Simulation summary

Formula	Symmetry	Case	Method	Remark	Isotropic HFCC of ²⁹Si [MHz]	Silicon-29 dipolar hyperfine coupling constant (A∥ − A_iso)/2 [MHz]
3C-SiC	-	Mg atom occupying a Si lattice site (Mg_Si), 3C polytype, charge -1, spin 1/2, about C3v symmetry, nucleus: Si with 4 C at 1.88 to 1.89 Å, 3.38 Å from the atom with the most spin, mean of 3 alike	HSE06	the isotropic part lacks core polarization	3.30	-0.35
Si	-	defect pair of a vanadium interstitial and a substitutional Au impurity, charge 0, spin 1, about C3v symmetry, nucleus: Si with 4 Si at 2.33 to 2.36 Å, 4.79 Å from the atom with the most spin, mean of 3 alike	HSE06	the isotropic part lacks core polarization	-14.4	-0.42
beta-Si3N4	P6_3/m	Re atom occupying a Si lattice site (Re_Si), charge 0, spin 1/2, about Cs symmetry, nucleus: Si with 4 N at 1.69 to 1.74 Å, 3.03 Å from the atom with the most spin, mean of 2 alike	DD-PBE0 on HSE06 geometries	the isotropic part lacks core polarization	3.85	-0.66
α-quartz SiO2	P3_221	defect pair of a Sn atom occupying a Si lattice site and a Mg atom occupying a Si lattice site (Sn_Si–Mg_Si), charge -1, spin 1/2, about C1 symmetry, nucleus: Si with 4 O at 1.60 to 1.62 Å, 4.62 Å from the atom with the most spin	PBEsol on HSE06 geometries	HSE06, which gave the structure, may spread the hole too far; the isotropic part lacks core polarization	1.06	-0.07